Within DFT-PBEsol, lattice diffusion of Si in W (remark: the same calculation in r2SCAN missed its lab check) is found to have an E<sub>m</sub> of the Si–vacancy complex on W sites of 1.85 eV.
Within r2SCAN ΔSCF on r2SCAN+rVV10 geometries, a C atom (bonded to H, 2 C and Ru, and to Cu of the surface; one of 2 alike) of intact adsorbed Ru(EtCp)2 on pristine Cu<sub>2</sub>O (111) facet (surface coverage 0.81 nm⁻²) (remark: not checked against measurements; another termination may be more stable; the surface is metastable, as it has a lower form) is found to have a core-level C 1s binding-energy shift (relative to C bonded to H, 2 C and Ru in gaseous Ru(EtCp)2, a mean over 2 such atoms) of 0.34 eV, an initial-state part of the C 1s shift (relative to C bonded to H, 2 C and Ru in gaseous Ru(EtCp)2, a mean over 2 such atoms) of 1.80 eV and a final-state (screening) part of the C 1s shift (relative to C bonded to H, 2 C and Ru in gaseous Ru(EtCp)2, a mean over 2 such atoms) of -1.46 eV.
Within harmonic transition-state theory on RPBE//rev-vdW-DF2, CH<sub>3</sub>NH* → CH<sub>3</sub>N* + H* on Al/Cu-terminated η2-CuAl(001) (axes b < c < a) is found to have a lg(k<sub>fwd</sub>/s⁻¹) at 200 °C of -0.4, a lg(k<sub>fwd</sub>/s⁻¹) at 300 °C of 2.1, a lg(k<sub>fwd</sub>/s⁻¹) at 400 °C of 3.8 and a log10 of the site-normalized backward rate constant in s⁻¹ at unit coverages, 300 °C of 6.6.
Within ωB97M(2) with measured sublimation enthalpies and rev-vdW-DF2's formation energy of the solid, the reaction Ru(chd)(CO)3(g) + AlH(CH3)2(g) → RuAl(s) + 1/2 chd(g) + 1/2 C6H6(g) + 3 CO(g) + 2 CH4(g) (chd: 1,3-cyclohexadiene) (remark: the same calculation in ωB97M-V missed its lab check) is found to have a ΔH(298 K) of reaction of -0.68 eV.
Within r2SCAN+rVV10, the reaction CCl4(g) → CCl3* + Cl* (dissociative adsorption; CCl3 goes to the As atom and Cl to the In atom) at a threefold atom at the trench's edge and the dimer atom that it bears (bare In and bare As) on adsorbate-free InAs(001)-β2(2×4) (surface supercell of 2.96 nm²) is found to have a d_C-As (new bond, final state) of 2.02 Å and a d_Cl-In (new bond, final state) of 2.38 Å.
Calcium substituting for gallium neighboring phosphorus substituting for nitrogen in GaN (M<sub>tot</sub> = 1 μ_B at q = 0, M<sub>tot</sub> = 0 μ_B at q = -1) was studied in DFT-r2SCAN (remark: the pair isn't bound at some charges; such values missed their lab check), where its reorganisation energy λ for q = 0, starting at the q = -1 equilibrium geometry equals 0.39 eV, its Huang–Rhys factor for lattice relaxation after the charge-state change -1 → 0, evaluated in charge state 0 equals 12, its ħω_eff, charge state q = 0, along the 0/-1 configuration coordinate equals 25 meV, its reorganisation energy λ for q = -1, starting at the q = 0 equilibrium geometry equals 0.50 eV, its Huang–Rhys factor for lattice relaxation after the charge-state change 0 → -1, evaluated in charge state -1 equals 15 and its ħω_eff, charge state q = -1, along the 0/-1 configuration coordinate equals 27 meV.
Cr solute in Re in #194 was studied in RPBE on r2SCAN geometries (remark: the same calculation in r2SCAN missed its lab check on differences between solutes), where its equilibrium vacancy-mechanism diffusion activation energy Q, measured from its lowest-energy site equals 4.44 eV.
Within DFT-r2SCAN, a Zn atom (bonded to 4 O; 3.31 Å from the defect) at interstitial H (charge -1; as H on metal; nearest metals Zn at 1.6 Å, Zn at 1.9 Å, Zn at 2.7 Å, Ga at 2.9 Å and Zn at 3.3 Å) in amorphous indium gallium zinc oxide with an atomic ratio of In:Ga:Zn = 1:3:6 (remark: not checked against measurements; a learned potential made the glass; usually not the lowest form at this charge; includes a lasting rearrangement of the glass; without the cell's charged background, about 0.2 eV higher per unit of positive charge; with the core hole its sign may differ) is found to have an initial-state Zn 1s core-level binding energy shift relative to the Zn average in the defect-free film of 0.43 eV and an initial-state Zn 1s core-level shift (CLS) from the same atom's binding energy in the pristine structure of 0.41 eV.
Within rev-vdW-DF2, the transition state for H penetration into the Ru(10-11) surface (most weakly bound H adatom at a coverage of 10.6 atoms/nm² (7 per cell), the rest remaining adsorbed, between its most stable surface site and its most stable subsurface site within 2.15 Å of the surface) (remark: the saddle leads to a state with another adatom moved) is found to have a ν<sub>⊥</sub>(H) (lower of two modes perpendicular to the path, fixed host) of 1673 cm⁻¹ and a H vibrational frequency (higher of two transverse modes, frozen lattice) of 1915 cm⁻¹.
Within rev-vdW-DF2, a single Nb adatom on α-cristobalite SiO2(101) with 4.9 F per nm² (unreacted with the surface) (remark: the same calculation in r2SCAN+rVV10 missed its lab check; rests on an intact structure that is metastable against reacting with the surface; the program warned about an electronic state) is found to have an adatom binding energy E<sub>b</sub>, free-atom reference (positive = bound) of 0.46 eV.
Rhenium substituting for gallium in ZnGaInO<sub>4</sub> in #10 (Ga and Zn ordered in rows, charge +2, spin 1, about Cs symmetry, nucleus: Ga with 4 O at 1.85 to 1.91 Å, 3.26 Å from the atom with the most spin) was studied in DD-PBE0 on HSE06 geometries (remark: the isotropic part lacks core polarization), where its ⁶⁹Ga isotropic hyperfine coupling equals 40.4 MHz and its axial hyperfine coupling constant b of ⁶⁹Ga (with A∥ = a + 2b) equals 1.80 MHz.
Within DD-PBE0 on HSE06 geometries, cobalt substituting for silicon in 3C-SiC (3C polytype, charge 0, spin 1/2, about Cs symmetry, nucleus: Si with 4 C at 1.88 to 1.90 Å, 3.08 Å from the atom with the most spin, mean of 2 alike, the higher in isotropic coupling's size of 2 such) is found to have a net unpaired spin inside the atomic Voronoi polyhedron of 0.001 electrons.